orthorhombic Be4BCl3F8 (space group Amm2), (102) face / DFT (r2SCAN) / surface energy γ: 0.42 J/m^2
orthorhombic Ga2SiO5 (space group Pnnm), (010) face / DFT (r2SCAN) / surface energy γ: 0.44 J/m^2
Ca4ScGa3O10 (space group P21/c), (010) surface / DFT (r2SCAN) / surface energy γ: 1.27 J/m^2
cubic gadolinium ruthenate (space group Fd-3m), (111) face / DFT (r2SCAN) (remark: may be polar) / surface energy γ: 1.24 J/m^2
tetragonal Ba3SiO4 (space group I4/mcm), (001) face / DFT (r2SCAN) / surface energy γ: 0.27 J/m^2
orthorhombic Hf5Ba3O13 (space group Pmma), (101) face / DFT (r2SCAN) / surface energy γ: 1.10 J/m^2
trigonal GaPtSe3 (space group P-3m1), (0001) face / r²SCAN+rVV10 / surface energy γ: 0.15 J/m^2
KBa7Bi3Te3 (space group R3), (13-41) surface / r²SCAN+rVV10 / surface energy γ: 0.62 J/m^2
orthorhombic Al9Mg2LiSb8Te4 (space group I222), (010) face / r²SCAN+rVV10 / surface energy γ: 0.71 J/m^2
Fe3Te4 (space group C2/c), (201) surface / DFT (r2SCAN) / surface energy γ: 0.32 J/m^2
orthorhombic ZnPd3NiBa5 (space group Cmc2_1), (021) face, spin polarisation off / DFT (r2SCAN) / surface energy γ: 0.39 J/m^2
FeSb8(BF4)7F36 (space group Pm), (11-1) surface / r²SCAN+rVV10 / surface energy γ: 0.19 J/m^2
Ba2Ca3Si2N6 (space group C2/c), (111) surface / DFT (r2SCAN) / surface energy γ: 1.05 J/m^2
triclinic V3InMg4P16O48 (space group P-1), (-111) face / r²SCAN+U / surface energy γ: 0.78 J/m^2
tetragonal Zr3Sb (space group P4_2/n), (110) face / DFT (PBEsol) / surface energy γ: 1.42 J/m^2
wurtzite magnesium telluride, (11-20) face / r²SCAN+rVV10 / surface energy γ: 0.44 J/m^2
triclinic AlSO4F (space group P-1), (100) face / DFT (r2SCAN) / surface energy γ: 0.64 J/m^2
monoclinic Sr9Ti6O22 (space group P2/m), (010) face / r²SCAN+U / surface energy γ: 0.37 J/m^2
tetragonal CoSrGe3 (space group I4mm), (101) face, spin polarisation off / DFT (r2SCAN) / surface energy γ: 1.00 J/m^2
Ga7AlP8 (space group F-43m), (331) surface / DFT (r2SCAN) (remark: may be polar) / surface energy γ: 1.20 J/m^2
Nb5Ge3B (space group P63/mcm), (0001) surface / DFT (r2SCAN) / surface energy γ: 2.13 J/m^2
orthorhombic ZnTi2N (space group Cmcm), (001) face / DFT (r2SCAN) / surface energy γ: 1.80 J/m^2
Ta6FeIr (space group Pm-3), (221) surface / DFT (r2SCAN) / surface energy γ: 3.06 J/m^2
monoclinic SnCaCs2I6 (space group P2_1/c), (001) face / r²SCAN+rVV10 / surface energy γ: 0.22 J/m^2
triclinic Ti16Bi8O43 (space group P1), (101) face / DFT (r2SCAN) / surface energy γ: 0.83 J/m^2
Tl2TiO3 (space group Cmcm), (100) surface / DFT (r2SCAN) / surface energy γ: 0.18 J/m^2
monoclinic Sc4Se3SCl4 (space group P2_1/m), (001) face / r²SCAN+D4 / surface energy γ: 0.10 J/m^2
triclinic scandium zirconate (space group P-1), (01-4) face / DFT (r2SCAN) / surface energy γ: 1.15 J/m^2
hexagonal Cu2PtSi3 (space group P6_3/mmc), (10-10) face / DFT (r2SCAN) / surface energy γ: 0.02 J/m^2
orthorhombic WZnNa4N4 (space group I222), (103) face / DFT (r2SCAN) (remark: may be polar) / surface energy γ: 1.01 J/m^2
cubic AlRu2Sc (space group Fm-3m), (110) face / DFT (r2SCAN) / surface energy γ: 2.03 J/m^2
hexagonal Mo3TaN6 (space group P6_3/mcm), (11-23) face / DFT (r2SCAN) / surface energy γ: 2.11 J/m^2